Calculated properties

Task: estimate the r2SCAN result for cubic YIr₃B (No. 221).
Answer: solar absorption efficiency of a flat surface 50 %, −Re(ε)/Im(ε) at a wavelength of 633 nm 0.00, reflectance at 633 nm 43 %, visible light transmittance of a film 10 nm thick 23 %, ΔR between polarizations at 633 nm 0 points and ⟨ε2^inter⟩ (λ = 800–2500 nm) 18.6

Task: estimate the r2SCAN result for trigonal Ba₂CaNb₃O₉ (No. 164).
Answer: total magnetic moment per atom 0.0 Bohr magnetons per atom

Task: estimate the r2SCAN result for KCu2Se2 (I4/mmm).
Answer: lowest principal value of ρe-ph at room temperature from the r2SCAN functional 34.14 μΩ cm, resistivity anisotropy ρ_max/ρ_min (r2SCAN) 7.28, ρph(77 K) from Ziman's resistivity formula 9.51 μΩ cm, temperature coefficient of resistivity (TCR) due to electron-phonon scattering at room temperature, calculated with r2SCAN 0.348 % per K, τ_Drude (300 K, r2SCAN) 14.6 fs and plasma energy ħω_p (r2SCAN) 2.65 eV

Task: estimate the r2SCAN+D4, averaged at 300 K result for BC2N (P2221).
Answer: average effective mass of holes 0.50 mₑ

Q: What does r2SCAN give for tetragonal YAgS₂ (No. 113)?
A: The electronic dielectric permittivity εel (r2SCAN meta-GGA) is 6.99.

Q: What does r2SCAN give for tetragonal TiBeSi (No. 129)?
A: The crystallographic density Dx is 3.74 g/cm3, the energy relative to competing phases is 76 meV atom⁻¹, the cohesive energy of the solid is 4.90 eV per atom and the total DOS at the Fermi energy is 0.27 per eV per atom.

Q: What does r2SCAN+rVV10, for the best-conducting or the mean polarisation give for tetragonal Li₂TlBi₂ (No. 107)?
A: The ħω_p of the lowest plasmon (most conductive polarisation or polarisation average) is 11.52 eV.

Q: What does r2SCAN give for cubic Ra₂AuHg (No. 225)?
A: The volume is 37 Å3/atom.